First-principles data

According to r2SCAN+rVV10, H2 adsorbed on amorphous Si3N4 with 4.3 NH2 and 4.3 NH per nm², carrying the product of N-H* + MoO2Br2 → N-MoO2Br* + HBr (1.16 nm² cell) (remark: one patch of a glass that a learned potential made; the precursor's own reaction is doubtful; the slab has a lower form) has a shortest distance from the molecule's H to the surface's N of 2.84 Å and an adsorbate net charge from Bader analysis of -0.01 e.